DFT-PBEsol predicts that Cs$_{2}$GeTe$_{2}$ (Ibam) (remark: doubtful) has a directionally averaged hole effective mass (harmonic mean) of 0.608 mₑ.
WC predicts that NiPt$_{2}$Hf$_{3}$Si$_{3}$ (P3m1) has a directionally averaged hole effective mass (harmonic mean) of 1.160 mₑ.
rev-vdW-DF2 predicts that AuS2Cl (C2221) (+1% uniaxial strain along [100], other dimensions held) (remark: doubtful) has a directionally averaged hole effective mass (harmonic mean) of 1.513 mₑ.
DFT (r2SCAN) gives Mg2ZrPbO6 (R3) (+3% biaxial strain in the (0001) plane) (remark: doubtful) a directionally averaged hole effective mass (harmonic mean) of 1.317 mₑ.